DFT results

Q: What does DFT (r2SCAN) give for B2 CsBr?
A: The shear modulus (Hill average) is 9.39 GPa, the Young's modulus (Hill average) is 23.46 GPa, the elastic constant C11 is 30.64 GPa, the elastic constant C12 is 8.04 GPa and the elastic constant C44 is 8.30 GPa.
Experimentally, it has a shear modulus of 9 GPa (polycrystal, 260 K, Hill average computed from single-crystal elastic constants), a Young's modulus of 23 GPa (cubic, polycrystal, 293 K), a C11 of 30.7 GPa (CsCl type, single crystal, 298 K), a C12 of 8.07 GPa (CsCl type, single crystal, 298 K, adiabatic) and a C44 of 7.5 GPa (single crystal, 293 K, ultrasonic).